Formula	Space group	System	Theory	Remark	Result
V4Nb	R-3m	-	DFT-LDA	-	mean density of states in a window of roughly ±0.2 eV centred on EF 1.736 states/eV per atom
double perovskite Sr2CuWO6	-	-0.75% biaxial strain in the (100) plane	DFT (PBEsol)	-	mean density of states in a window of roughly ±0.2 eV centred on EF 0.317 states/eV per atom; total energy per atom referenced to zero strain 1.156 meV per atom; mean in-plane stress (negative in compression) -1.762 GPa
A15 V3Si	Pm-3n	-1% uniaxial strain along [110]	DFT (PBEsol)	-	mean density of states in a window of roughly ±0.2 eV centred on EF 1.471 states/eV per atom; total energy per atom referenced to zero strain 0.030 meV per atom; stress along the uniaxial loading direction (positive for tension) -1.179 GPa
MnNi2Al4	R-3m	-	r2SCAN meta-GGA	-	mean density of states in a window of roughly ±0.2 eV centred on EF 0.378 states/eV per atom; near-EF spin polarization -7.48 %; highest spin magnetic moment among all atomic sites 3.349 Bohr magnetons
YMnPdGe2	I-4m2	on the lattice of YMnNiGe2	r2SCAN meta-GGA	-	mean density of states in a window of roughly ±0.2 eV centred on EF 0.363 states/eV per atom; near-EF spin polarization -9.45 %; highest spin magnetic moment among all atomic sites 3.485 Bohr magnetons
hcp Ti	-	+4.5% shear strain between [0001] and [11-20]	SG4	doubtful: the average over energy may be far from the value at the Fermi level itself, and can even change the other way	mean density of states in a window of roughly ±0.2 eV centred on EF 1.133 states/eV per atom
K2TaCl6	Fm-3m	+0.5% biaxial strain in the (110) plane	r2SCAN meta-GGA	-	mean density of states in a window of roughly ±0.2 eV centred on EF 1.002 states/eV per atom; total energy per atom referenced to zero strain 0.065 meV per atom; mean in-plane stress (negative in compression) 0.170 GPa
Ba2RhPdSn4	Amm2	-3% biaxial strain in the (100) plane	r2SCAN meta-GGA	doubtful: the k-mesh, or the interpolation on it, may be too coarse	mean density of states in a window of roughly ±0.2 eV centred on EF 0.425 states/eV per atom
TaMoAsP	Imm2	-0.75% uniaxial strain along [100]	r2SCAN+rVV10	-	mean density of states in a window of roughly ±0.2 eV centred on EF 0.359 states/eV per atom; mean carrier speed at the Fermi energy 5.015 10⁵ m/s
Ti2Co3Cu	R-3m	-	r2SCAN meta-GGA	doubtful	mean density of states in a window of roughly ±0.2 eV centred on EF 0.933 states/eV per atom; near-EF spin polarization -28.54 %; G_VRH 63.57 GPa; VRH Young's modulus 168.8 GPa; C11 316.9 GPa; C12 128.1 GPa
Ni3AgCuGa3	Pmm2	-1.5% biaxial strain in the (100) plane	DFT (PBEsol)	-	mean density of states in a window of roughly ±0.2 eV centred on EF 0.477 states/eV per atom; total energy per atom referenced to zero strain 3.625 meV per atom; mean in-plane stress (negative in compression) -2.989 GPa
NiAg6Al	P4/mmm	-	WC	-	mean density of states in a window of roughly ±0.2 eV centred on EF 0.437 states/eV per atom
CuAl6	I4/mmm	-2.25% biaxial strain in the (001) plane, other dimensions held	DFT (PBEsol)	-	mean density of states in a window of roughly ±0.2 eV centred on EF 0.356 states/eV per atom; total energy per atom referenced to zero strain 10.81 meV per atom; mean in-plane stress (negative in compression) -5.276 GPa
V8Cr	I4/mmm	on the lattice of Ti8Cr	HSE06 hybrid DFT	-	mean density of states in a window of roughly ±0.2 eV centred on EF 1.199 states/eV per atom
Mo3Sb	Pm-3n	+3% biaxial strain in the (001) plane, other dimensions held	SCAN	-	mean density of states in a window of roughly ±0.2 eV centred on EF 0.692 states/eV per atom
Mo3Co2Cu3	R32	-	MS1	doubtful: a missing or small moment may come from starting with too little spin, or none	mean density of states in a window of roughly ±0.2 eV centred on EF 0.972 states/eV per atom